Simulation summary

zincblende GaAs, substitutional Be on the Ga site neighboring a Ga-on-As antisite, charge +1, atom: As with 1 Be at 2.22 Å and 3 Ga at 2.47 to 2.52 Å, 2.2 Å from the defect | DFT-r2SCAN (remark: the ground state's spin is unsure) | ground-state q_Bader(As): -1.03 e | shift in the QTAIM atomic charge of As from its value in the defect-free crystal: -0.36 e